Computed values

LuCuO$_3$ (space group P$\bar{1}$, no. 2) by an independent-particle absorption spectrum (r2SCAN+U+rVV10) -> maximum theoretical power conversion efficiency (PCE) of a solar absorber layer 30 nm thick 3.9 %
infinite-layer CaCuO$_2$ by an independent-particle absorption spectrum (r2SCAN+U+rVV10) -> maximum theoretical power conversion efficiency (PCE) of a solar absorber layer 30 nm thick 7.5 %